First-principles data

Compound; Space group; Theory; Remark; Result
tetragonal BiCu2GaSe4; I-42m; r2SCAN+rVV10; elastically unstable; ρ 6.18 g/cc
monoclinic NiGeTe; P21/c; r²SCAN; -; "minimum nickel–germanium bond distance d_min 2.39 Å; minimum nickel–tellurium bond distance d_min 2.54 Å"
tetragonal Ca2FeO3Cl; P4/nmm; r2SCAN+U shifted to the HSE06 gap; -; "refractive index extrapolated to infinite wavelength 1.95; electronic part of the relative permittivity (εel) 3.82; n(589 nm) 2.01; static electronic birefringence 0.041; optical anisotropy Δn (589 nm) 0.057; Abbe number Vd 24"
tetragonal TiNb4Mn5; P4/mmm; r²SCAN; -; "Ti-site Vzz -0.48 ×10²¹ V/m²; (Vxx − Vyy)/Vzz at the Ti site 0.00; magnitude of e²qQ/h at the Ti site 2.85 MHz; position of the highest-frequency peak in the titanium NQR spectrum 0.611 MHz"
tetragonal Cr2Ni9Al; P4/mmm; r²SCAN; -; "fractional change in magnetic moment per fractional change in volume 2.38; bulk modulus 194 GPa"
tetragonal BaSrNiO4; I4mm; r2SCAN+U; -; "real part of the dielectric constant at a wavelength of 633 nm 2.5; imaginary dielectric function ε2(633 nm) 3.6"
monoclinic Ag3CuCl8; C2/m; HSE; -; theoretical band gap 1.49 eV
tetragonal ScZr4Ru5; P4/mmm; r²SCAN; -; density of states at the Fermi level 0.26 per eV per atom